Simulation summary

We ran hybrid DFT (HSE06) on Ag2PS3 [Imm2] and found that its E_f is -0.18 eV per atom.

Experimentally, unstrained Fe0.5Ni0.5 (alloy, Fm-3m) has a saturation moment per atom of 1.56 μB (single crystal, 300 K, disordered, volume magnetization). We ran WC on L10 NiFe [P4/mmm] (+3% uniaxial strain along [100]) and found that its total magnetic moment per atom is 1.64 μB/atom.

We ran AM05 on CaZnGe [P6₃/mmc] and found that its lowest zone-centre optic mode frequency (negative when imaginary) is 20.38 cm-1.

We ran DFT-LDA on SnI2 [R-3m] and found that its V/N is 38.0 A^3/atom.

We ran DFT-LDA on CaAg₂TiS₄ [I4̄] and found that its calculated direct band gap is 1.701 eV.

We ran HSE06+D3 on BiTeF [P3m1] (uniaxial [112̄0] strain of +0.8%) and found that its calculated direct band gap is 1.777 eV, its elastic strain energy is 0.108 meV atom⁻¹ and its applied uniaxial stress (σ > 0 for tension) is 0.300 GPa.

When Fe₂NiSi [Imm2] is calculated with DFT (r2SCAN), the a-axis lattice constant is 3.977 Å, the unit-cell parameter b is 3.977 Å, the cell length c is 5.622 Å, the density ρ is 7.412 g/cc, the average distance from each atom to its closest neighbor is 2.435 Å and the mean interatomic distance between silicon and its 8 nearest neighbouring atoms is 2.435 Å.

We ran HSE12s on Ni₂GeO₄ [Fd3̄m] (under 12 GPa) (remark: without LO-TO splitting) and found that its highest optical phonon frequency at Γ is 855 cm-1.